With DFT (PBE), we obtain for K1 Nb2 O6 Rb1 (Pma2) (2 + 2 superlattice) an avg. distance from Rb to its 12 NNs of 3.228 Å.